DFT results

H interstitial segregant at the (103)[010] symmetrical tilt grain boundary in C11b-type MoSi2 (most stable site, one solute atom per 0.99 nm²) was studied in r²SCAN, where its nearest Si neighbour distance from the H solute equals 1.79 Å, its nearest Mo neighbour distance from the H solute equals 1.83 Å, its Bader charge of the hydrogen solute equals -0.62 e and its H solute Voronoi volume equals 7.6 Å³.